DFT results

compound  symmetry  case  method  remark  result
ordered Mg0.25Zn0.75S0.5Se0.5  Pm, no. 6  -  SevenNet-0 (machine-learned potential)  -  formation energy from the elements -0.9 eV atom⁻¹
Y6ZnGeN8  P-42m  neutral Y interstitial, 32-atom cell  LC-ωPBE  -  theoretical energy separation between the highest filled and lowest empty states 3.693 eV; max. atomic spin moment ms 0.122 μB
ordered Cs0.5Rb1.5CuAs  Pm, no. 6  neutral As_{Cu} defect, 32-atom supercell  HSE  -  theoretical largest spacing between adjacent energy levels near the Fermi level 1.284 eV; theoretical energy separation between the highest filled and lowest empty states 1.284 eV
iron tetraphosphide (FeP4)  -  (110) surface slab, t ≈ 9 Å, outermost P atoms replaced with Sb  DFT-LDA  -  VBM depth below vacuum 4.7 eV
niobium disulfide (NbS2)  -  Se_{S} defect in a sheet, substituted fraction x = 1/24  HSE  -  electronic DOS in a window of about ±0.4 eV centered on the Fermi energy 0.111 states/eV per atom
chalcopyrite-type CuN2P  -  Pd_{Cu} defect, substituted fraction x = 1/16  r2SCAN+rVV10  -  total magnetization of the cell 1 μB; max. atomic spin moment ms 0.574 μB
BiCuMnSe3(100) surface  P2_1/m, no. 11  film thickness 15.1 Å  DFT-LDA  not the ground state; doubtful: it includes the strain energy of another functional's geometry  surface energy σ 0.3 J m-2
scandium digermanide (ScGe2)  Cmcm, no. 63  (001) face, film thickness 5.7 Å  HISS  -  work function Φ 3.9 eV